First-principles data

clean monoclinic HfO$_2$($\bar{1}$11) slab, F atom (in F3Si; bonded to Si, and to Hf of the surface) of reacted SiF4 (split into F3Si (on Hf and O) and F (on Hf)), adsorbed at a surface density of 0.76 × 10¹⁴ per cm² by HSE06 ΔSCF on r2SCAN+rVV10 geometries (remark: not checked against measurements; other products may be lower) -> ΔBE(F 1s) vs. F bonded to Si in SiF$_4$(g) -1.55 eV
elementary step RuH$_2$(PF$_3$)$_3$* → RuH$_2$(PF$_3$)$_2$* + PF$_3$* on the Ru/Si-terminated (110) surface of RuSi in the CsCl structure type by r2SCAN+rVV10//rev-vdW-DF2 (remark: the same calculation in rev-vdW-DF2 missed its lab check) -> activation energy from the adsorbed reactant 0.71 eV
bare Ru(0001), Si atom (in SiH; bonded to H, and to 3 Ru of the surface) of the adsorbed product of the step SiH3(NiPr2) → SiH3* + NiPr2*, coverage 0.99 per nm² by RPBE ΔSCF on r2SCAN+rVV10 geometries (remark: its lab check passed, but had no case like this; the product may have lower forms) -> Fermi-referenced Si 2p3/2 XPS binding energy calibrated to a single measured peak 99.83 eV
[MoOF$_4$···cyclo-(CH$_2$SiH$_2$CH$_2$SiH$_2$)]‡ transition state on the gas-phase pathway to MoO(CH$_2$SiH$_2$CH$_2$SiH$_2$F)F$_3$, singlet path; second reactant: a molecular model of a carbosilane ring of two Si; surface modeled: a low-k organosilicate by ωB97X-V -> unsigned imaginary frequency ν$_i$ 209 cm⁻¹, Hirshfeld group charge Q of the atoms originating from the first reactant -0.07 e
RhHCl$_2$(ads) on RhAl(110) with Al/Rh termination by r2SCAN+rVV10//rev-vdW-DF2 (remark: the same calculation in rev-vdW-DF2 missed its lab check) -> formation energy E$_f$ with respect to solid rhodium and gaseous HCl and H$_2$ -2.13 eV
reaction [Cu(H$_2$O)$_4$]⁺ + C$_3$H$_4$N$_2$ ⇌ [Cu(C$_3$H$_4$N$_2$)(H$_2$O)$_3$]⁺ + H$_2$O in aqueous solution, ligand, in any protonation state: pyrazole by PBE0-D3(BJ)/SMD//B3LYP-D4 with no outer waters (remark: the same calculation in ωB97M-V/SMD missed its lab check; the method's mean absolute error on like measurements is 8.8 log units) -> log K for binding at 25 °C 5.7
(Ta, N) co-doped rutile TiO$_2$ with 2 Ta replacing Ti and 2 N replacing O in 8 formula units, lowest-energy configuration found, relaxed to zero stress, space group P1, ideal rutile axes with a ≤ b, single domain at 0 K and constant strain by PBEsol (remark: the same calculation in r2SCAN+rVV10 missed its lab check; the cell is polar, so this may be a frozen ferroelectric's response; undoped rutile TiO2 comes out much too soft) -> lowest principal value of the static dielectric constant κ 117, middle principal value of the diagonalised static permittivity tensor 161, largest principal component of the total (electronic + ionic) static dielectric tensor 225
the second intermediate in the aqueous cleavage of the Si-Ge bond of Si(GeH3)F2-GeH3 (a cluster model of SiGe) by OH⁻, 3 further explicit waters, etchant at 1 mol/L, associative path; at this point: with the bond broken and a new group on the center by B3LYP-D4/C-PCM -> Si-Ge bond distance (bond to the leaving group) 4.742 angstrom, silicon–oxygen distance in the new bond 1.609 angstrom, angle between the newly formed bond and the leaving-group bond 84 °